{"formula": "VRhGa", "sg": "No. 107", "xc": "MACE-MPA-0 (machine-learned potential)", "mean atomic volume [Å³ per atom]": 14}